Computed values

Compound	Space group	Case	Functional	Result
Nb2Y5LaO14	C2/m	-	GGA-PBE	hole conductivity effective mass (directional harmonic mean) 1.962 m_e
aluminium trichloride	C2/m	two-dimensional (2D) nanosheet, 3 layers thick	HSE06 hybrid DFT	calculated lowest direct band-gap energy E_dir 6.759 eV